First-principles data

Q: What does vdW-DF2 give for WF6 adsorbed on bare Rh(111) (coverage 1.01 per nm², intact)?
A: The shortest bond from adsorbate W to surface Rh is 2.42 Å.